Simulation summary

Formula & Space group & Functional & Remark & Enthalpy of formation [eV per atom] \\
\hline
LiHgI3 & C2/m & PET-OMat-S (machine-learned potential) & - & -0.8 \\
ScSe & P63mc & DFT-PBEsol & - & -1.2 \\
In2N5Sc3 & R-3m & DFT-PBEsol & - & -1.1 \\
Al2InN3Ti6 & C2/m & DFT-PBEsol & - & -1.2 \\
Al2ClCuSe3 & Cm & DFT (r2SCAN) & - & -1.0 \\
TiPt6Pd & P4/mmm & DFT (LDA) & doubtful: it includes the strain energy of another functional's geometry & -0.5 \\
V6AlZn & Pm-3 & r2SCAN+rVV10 & doubtful: it includes the strain energy of another functional's geometry & -0.1 \\
LuNaO2 & P63/mmc & DFT-PBEsol & - & -2.8 \\